| crystal | symmetry | case | method | remark | result |
|---|---|---|---|---|---|
| MgAg₂SnS₄ | I4̄2m, no. 121 | - | SevenNet-l3i5 (machine-learned potential) | - | lowest zone-center optical phonon frequency (negative if imaginary) 44.52 cm^-1 |
| Ni3Rh | Pm-3m | - | hybrid DFT (HSE06) | - | lowest zone-center optical phonon frequency (negative if imaginary) 208.7 cm^-1 |
| chalcopyrite CdGeAs₂ | I4̄2d, no. 122 | - | DFT-PBEsol | - | lowest zone-center optical phonon frequency (negative if imaginary) 41.36 cm^-1 |
| Ta5Pd2 | I4/mmm | - | DFT-PBEsol | - | lowest zone-center optical phonon frequency (negative if imaginary) 69.20 cm^-1 |
| InGa₂Sn | Fm3̄m, no. 225 | - | hybrid DFT (HSE06) | - | lowest zone-center optical phonon frequency (negative if imaginary) 75.47 cm^-1 |
| InGaSc2N4 | R3m | - | DFT (r2SCAN) | - | lowest zone-center optical phonon frequency (negative if imaginary) 72.72 cm^-1; mean electronic dielectric constant ε∞ 6.345; long-wavelength refractive index n∞ averaged over polarisation directions 2.519 |
| Ti₃Pt₃Ge₂Si | P3m1, no. 156 | - | PET-OMat-S (machine-learned potential) | - | lowest zone-center optical phonon frequency (negative if imaginary) 64.34 cm^-1; average κL at 300 K 17.99 W/m·K; 300 K lattice thermal conductivity (LTC) transverse to the c axis 18.48 W/m·K; c-axis phonon thermal conductivity κph at T = 300 K 17.01 W/m·K; average lattice thermal conductivity of the isotopically pure crystal at 300 K 18.34 W/m·K |
| black P | Cmce, no. 64 | shear strain of +4.5% between the [100] and [001] directions | rVV10 | - | lowest zone-center optical phonon frequency (negative if imaginary) 128.7 cm^-1 |
| La₃GaO | P4/mmm, no. 123 | - | DFT-PBEsol | - | lowest zone-center optical phonon frequency (negative if imaginary) 75.53 cm^-1 |
| AlP | P4₂/mnm, no. 136 | - | hybrid DFT (HSE06) | - | lowest zone-center optical phonon frequency (negative if imaginary) 53.64 cm^-1 |
| Mg₄Bi | P3̄m1, no. 164 | - | DFT (r2SCAN) | - | lowest zone-center optical phonon frequency (negative if imaginary) 34.09 cm^-1 |
| BeS | P3̄m1, no. 164 | at the lattice parameters of BeSe | rVV10 | - | lowest zone-center optical phonon frequency (negative if imaginary) 160.2 cm^-1 |
| VInBiF6 | P3 | - | DFT-PBEsol | - | lowest zone-center optical phonon frequency (negative if imaginary) 64.59 cm^-1 |
| Hf₂WAl₃ | R3̄m, no. 166 | - | SG4 | - | lowest zone-center optical phonon frequency (negative if imaginary) 99.79 cm^-1 |
| Co4PdPt3 | I4/mmm | - | PET-OMat-S (machine-learned potential) | - | lowest zone-center optical phonon frequency (negative if imaginary) 11.32 cm^-1 |
| Ir₃NiSi₂ | P4̄m2, no. 115 | - | DFT-PBEsol | - | lowest zone-center optical phonon frequency (negative if imaginary) 105.0 cm^-1; phonon contribution to the basal-plane electrical resistivity at 300 K 7.851 uOhm cm; phonon resistivity ρph parallel to c at T = 300 K 9.410 uOhm cm; electron-phonon coupling parameter 0.346; electron MFP at 300 K 10.34 nm |
| Cu₃Si | Pm3̄m, no. 221 | - | PET-MAD-S 1.6 (machine-learned potential) | - | lowest zone-center optical phonon frequency (negative if imaginary) 154.3 cm^-1 |
| RbPtO6I | P312 | - | SevenNet-0 (machine-learned potential) | - | lowest zone-center optical phonon frequency (negative if imaginary) 61.60 cm^-1 |
| MoGeO2 | C2/m | -1% biaxial strain in the (010) plane | DFT (r2SCAN) | - | lowest zone-center optical phonon frequency (negative if imaginary) 78.88 cm^-1 |
| SrNiRuGe₂ | I4̄m2, no. 119 | +3% (001) biaxial strain | DFT-PBEsol | - | lowest zone-center optical phonon frequency (negative if imaginary) 126.0 cm^-1 |
| ordered Mg₀.₄Cd₀.₆Te | R3m, no. 160 | - | DFT-PBEsol | - | lowest zone-center optical phonon frequency (negative if imaginary) 20.10 cm^-1 |
| tetragonal PtS | - | shear strain of +0.75% between the [110] and [001] directions | GFN1-xTB (tight binding) | doubtful: it relaxed to a cell whose proportions differ from the given one's by over 8% | lowest zone-center optical phonon frequency (negative if imaginary) 76.00 cm^-1 |
| RuPdNi2 | P4/mmm | - | HISS | doubtful: a missing or small moment may come from starting with too little spin, or none | lowest zone-center optical phonon frequency (negative if imaginary) 153.7 cm^-1 |
| Ti2Pt2TlSb | I-42d | - | DFT (r2SCAN) | - | lowest zone-center optical phonon frequency (negative if imaginary) 65.85 cm^-1; average κL at 300 K 8.291 W/m·K; 300 K lattice thermal conductivity (LTC) transverse to the c axis 8.367 W/m·K; c-axis phonon thermal conductivity κph at T = 300 K 8.141 W/m·K; average lattice thermal conductivity of the isotopically pure crystal at 300 K 8.376 W/m·K |
| Ca2Ta2O7 | C2/m | - | DFT-PBEsol | - | lowest zone-center optical phonon frequency (negative if imaginary) 67.57 cm^-1; average κL at 300 K 4.559 W/m·K; average lattice thermal conductivity of the isotopically pure crystal at 300 K 4.566 W/m·K |
| In₅Al₂P₄As₃ | R3m, no. 160 | +2.4% biaxial strain in (0001), no Poisson relaxation | PET-OMAD-S+D3(BJ) (machine-learned potential) | - | lowest zone-center optical phonon frequency (negative if imaginary) 28.96 cm^-1 |
| GaAl₄P₂As₃ | I4̄m2, no. 119 | - | DFT-PBEsol | - | lowest zone-center optical phonon frequency (negative if imaginary) 71.71 cm^-1; mean electronic dielectric constant ε∞ 9.524; long-wavelength refractive index n∞ averaged over polarisation directions 3.086 |
| Mg₂GeO₄ | Imma, no. 74 | at the lattice parameters of Mg₂SiO₄ | DFT (r2SCAN) | - | lowest zone-center optical phonon frequency (negative if imaginary) 164.2 cm^-1 |
| LaMgNi₂Ga₂ | P3̄m1, no. 164 | at 6 GPa | hybrid DFT (HSE06) | - | lowest zone-center optical phonon frequency (negative if imaginary) 102.5 cm^-1 |
| Zr₂NbRuN₄ | Pmm2, no. 25 | - | DFT-PBEsol | - | lowest zone-center optical phonon frequency (negative if imaginary) 82.49 cm^-1 |
| WMo₃Se₄Te₄ | P3m1, no. 156 | shear strain of +3.38% between the [11̄00] and [112̄0] directions | rVV10 | - | lowest zone-center optical phonon frequency (negative if imaginary) 14.65 cm^-1 |
| Ti₂Se₃ | R3̄c, no. 167 | - | GFN1-xTB (tight binding) | - | lowest zone-center optical phonon frequency (negative if imaginary) 93.23 cm^-1 |